Computed values

Q: What does r²SCAN+rVV10 give for Ta(NMe2)5 adsorbed on fluorinated α-Al2O3(0001), with 15.3 bridging F per nm² (0.73 intact molecules per nm²)?
A: The closest nonbonded contact between adsorbate C and surface F is 3.01 angstrom, the maximum change in Ta–N bond length upon adsorption is 0.057 angstrom and the maximum change in C–N bond length upon adsorption is -0.012 angstrom.